Calculated properties

Compound  Symmetry  System  Method  Remark  Result
gaseous CHFClI  -  name: chlorofluoroiodomethane  ωB97M-V//ωB97X-D3(BJ)  -  I-centred 5p character of the orbital holding the additional electron in the fragmented anion 96 %; square root of the mean-square radius of the fragmented anion's excess-electron orbital 1.7 angstrom
β-gallia  C2/m, no. 12  S-Zn pair (S_O–Zn_Ga), charge +3, at a 6-fold site of Ga and a 4-fold site of O, C1 but nearly Cs symmetry, local vibrational mode: the 2nd highest of 2, an asymmetric O-S-O stretch  r2SCAN meta-GGA  its lab check passed, but had no case like this  Δω_harm (³²S → ³⁴S, defect S atom) -8.6 cm-1
alpha-aluminium oxide  R-3c, no. 167  H on the O site, q = -2, S = 1/2, H displaced into an interstitial-vacancy-like configuration  HSE06 hybrid DFT  -  hydrogen–aluminum separation for the 4th closest Al in the combined coordination environment of H and its unrelaxed site 2.97 angstrom; H–Al stretching force constant for the 4th nearest Al among the neighbors of H and of its initial site 0.2 eV/Å²
InP (indium(III) phosphide)  -  P self-interstitial, charge +3, Td symmetry, atom: the defect's P, with 4 P as neighbours  r2SCAN meta-GGA  further local modes may be missing; may depend on the cell's size and k-points  maximum eigenvalue of the atom's 3×3 on-site Hessian block (all other atoms frozen) 6.88 eV/Å²; middle eigenvalue of the on-site force-constant matrix with all other atoms held fixed 6.73 eV/Å²; on-site force constant along the softest direction (all other atoms fixed) 6.69 eV/Å²
2×1-reconstructed silicon (100) surface with each dimer capped by one OH and one H, every OH at the same end along the row  -  reaction O-H* + O-GaMe2* → (O)2GaMe* + CH4 (later ligand exchange; following O-H* + GaMe3 → O-GaMe2* + CH4; the grafted Ga is bonded to one O and one OH of the surface), cell area 1.18 nm²  RPBE//r2SCAN+rVV10  r2SCAN+rVV10 missed its lab check on barriers  activation energy 1.13 eV; ΔE‡_rev (adsorbed products → TS) 1.54 eV
amorphous In-Ga-Zn oxide (In:Ga:Zn = 2:1:1)  -  In atom (bonded to 6 O at 2.11 to 2.29 Å), defect-free, quenched sample 8  r2SCAN meta-GGA  such values missed their lab check, which had only other elements; a learned potential made the glass  ¹¹⁵In C_Q 240 MHz; electric field gradient asymmetry parameter 0.61
a-SiO2 surface at a coverage of 4.1 OH/nm²  -  band of the rock of CH3 bonded to C (mixed with the C-C stretch of CH2 bonded to C and Si; wag of CH2 bonded to C and Si; one mode per cell) at the reacting site after the step O-H* + O-Si(nPr)Cl2* → (O)2Si(nPr)Cl* + HCl (earlier: Si(nPr)Cl3 binds at O-H and loses Cl as HCl), 1.5 nm² surface cell  r2SCAN+rVV10  not checked against measurements; one small patch, and a learned potential made the glass; the product may have lower forms  integrated IR absorption intensity per cell, polarised along the surface normal 0.1 km/mol
zinc-blende Si0.5Ge0.5  -  Zn interstitial, an ordered alloy, charge +1, spin 1/2, about Td symmetry, nucleus: Si with 4 Ge at 2.40 Å, 4.63 Å from the atom with the most spin, mean of 12 alike  HSE06 hybrid DFT  the isotropic part lacks core polarization  Si-29 contact hyperfine constant -4.77 MHz; axial spin-dipolar term b of the ²⁹Si A-tensor (A∥ = a_iso + 2b) -1.18 MHz
SiHI2 on CoSi(100) (Co/Si termination) precovered by 1,4-diisopropyl-1,4-diazabutadiene at 0.6 per nm²  -  1.56 nm² cell, iPr-dad: 1,4-diisopropyl-1,4-diazabutadiene  rev-vdW-DF2  an adsorbed state may be short-lived  total net Bader charge summed over the adsorbate atoms -0.16 e; ΔΦ_ads 0.20 eV; wavenumber of the stiffest harmonic adsorbate mode 2007 cm-1
gaseous ZrH4  -  name: zirconium tetrahydride  r2SCAN-D4//ωB97X-D3(BJ)  -  EA_adiab 0.97 eV
Si_2O≡Si dangling bond near the Si(001)/Al2O3 interface  -  0.6 Å into the Si from interface 2, the lower (001) face of Si against Al2O3, total charge 0, reaction: Si• + HF → Si-F + H  RPBE  one path at one site in one model; the released atom ends up bonded, not free; an end point may not be fully relaxed; not checked against measurements  relative energy of the final state (zero: separated neutral dangling bond and HF gas molecule) -0.41 eV
orthorhombic ordered Mg0.5Zn0.5O  Pmc21, no. 26  Mo on the Zn site, atomically ordered alloy  DD-RSH-CAM  -  zero-phonon line for electron capture in charge state +3 3.42 eV; relaxation energy E_rel (electron capture, initial charge +3) 1.20 eV; mean phonon energy of the q → q − 1 electron-capture transition with q = +3 94 meV; classical barrier for nonradiative electron capture in the +3 charge state 1.03 eV; luminescence band maximum for radiative capture of an electron by the defect with charge +3 2.22 eV; 300 K emission peak width (FWHM) for capture of a CBM electron by the +3 charge state 0.81 eV